{"formula": "CdTiO2Te", "sg": "P4/mmm", "xc": "PBEsol", "N(E) within ~0.2 eV of EF [states/eV per atom]": 0.225}
{"formula": "CoPtFeMn", "sg": "Pmmm", "xc": "PBEsol", "N(E) within ~0.2 eV of EF [states/eV per atom]": 0.775, "spin polarization ratio near the Fermi energy [%]": -50.28, "largest atomic spin magnetic moment [Bohr magnetons]": 3.548}
{"formula": "GeSi2C2", "sg": "R3m", "xc": "PBEsol", "N(E) within ~0.2 eV of EF [states/eV per atom]": 0.131}
{"formula": "B2 RuTa", "sg": "Pm-3m", "xc": "AM05", "N(E) within ~0.2 eV of EF [states/eV per atom]": 1.482, "mean Fermi speed [10⁵ m/s]": 3.502}